DFT results

- 4H-SiC [P63mc, No. 186], B_i defect, 4H polytype, charge 0, spin 1/2, about Cs symmetry, nucleus: Si with 3 C at 1.86 to 1.89 Å and 1 B at 1.90 Å, 2.57 Å from the atom with the most spin: DD-PBE0 on HSE06 geometries (remark: this charge is never the stable one) net spin on the atom (in its Voronoi cell) 0.068 electrons
- diamond cubic Si, Pt_i defect, charge +1, spin 1/2, about C2h symmetry, nucleus: Si with 4 Si at 2.32 to 2.58 Å and 1 Pt at 2.39 Å, with the most spin, mean of 2 alike: HSE06 hybrid DFT (remark: probably depends on the cell's size) net spin on the atom (in its Voronoi cell) 0.114 electrons, net s spin on the atom (in its PAW sphere) 0.003 electrons, net p spin on the atom (in its PAW sphere) 0.045 electrons
- beta-Si3N4 [P63/m], interstitial Ta, charge +3, spin 1, about S6 symmetry, nucleus: Ta with 6 N at 2.34 Å, part of the defect and with the most spin: r²SCAN on HSE06 geometries net spin on the atom (in its Voronoi cell) 1.540 electrons
- monoclinic HfO2 [P21/c, No. 14], nearest-neighbor V_O–Ti_Hf pair, charge -1, spin 1/2, on the O site with 3 Hf at a mean 2.08 Å, about C1 symmetry, nucleus: Hf with 6 O at 2.03 to 2.28 Å, 3.79 Å from the atom with the most spin: PBEsol on HSE06 geometries net spin on the atom (in its Voronoi cell) -0.043 electrons